{"compound": "AlMgB6", "space_group": "Cmce", "method": "r²SCAN", "shear modulus μ [GPa]": 115, "Young's modulus E [GPa]": 274}
{"compound": "RhSm2Ca5", "space_group": "P2_1/m", "method": "PBEsol", "shear modulus μ [GPa]": 10, "Young's modulus E [GPa]": 25}
{"compound": "KAuS", "space_group": "Cmcm", "method": "r²SCAN", "shear modulus μ [GPa]": 8, "Young's modulus E [GPa]": 22}
{"compound": "Cs2WSe2S2", "space_group": "Pnma", "method": "r²SCAN", "shear modulus μ [GPa]": 7, "Young's modulus E [GPa]": 18}
{"compound": "AlNaO2", "space_group": "P6_3/mmc", "method": "r²SCAN", "shear modulus μ [GPa]": 99, "Young's modulus E [GPa]": 244}
{"compound": "Sn4Zn4K7Cs3Te17", "space_group": "R3m", "method": "r2SCAN+rVV10", "shear modulus μ [GPa]": 8, "Young's modulus E [GPa]": 22}
{"compound": "WSeS", "space_group": "P-6m2", "method": "r2SCAN+rVV10", "shear modulus μ [GPa]": 41, "Young's modulus E [GPa]": 99}
{"compound": "LuCa2O2N", "space_group": "I4/mmm", "method": "r²SCAN", "shear modulus μ [GPa]": 102, "Young's modulus E [GPa]": 245}
{"compound": "AlGe2Si2As", "space_group": "P3m1", "method": "r2SCAN+rVV10", "shear modulus μ [GPa]": 56, "Young's modulus E [GPa]": 136}
{"compound": "Ga2NiLa", "space_group": "Cmcm", "method": "r²SCAN", "shear modulus μ [GPa]": 34, "Young's modulus E [GPa]": 91}
{"compound": "AlMn2", "space_group": "I4/mmm", "method": "r²SCAN", "shear modulus μ [GPa]": 76, "Young's modulus E [GPa]": 176}
{"compound": "K2Cu3(SeO3)4", "space_group": "C2/m", "method": "r2SCAN+U", "shear modulus μ [GPa]": 27, "Young's modulus E [GPa]": 70}
{"compound": "Pb7Sb2F20", "space_group": "C2/m", "method": "r2SCAN+rVV10", "shear modulus μ [GPa]": 21, "Young's modulus E [GPa]": 56}
{"compound": "SnTi3", "space_group": "Cmcm", "method": "r²SCAN", "shear modulus μ [GPa]": 53, "Young's modulus E [GPa]": 137}
{"compound": "RaPo", "space_group": "P6_3/mmc", "method": "r²SCAN", "shear modulus μ [GPa]": 14, "Young's modulus E [GPa]": 35}
{"compound": "Cr2CdTe3", "space_group": "I-4m2", "method": "r2SCAN+rVV10", "shear modulus μ [GPa]": 6, "Young's modulus E [GPa]": 16}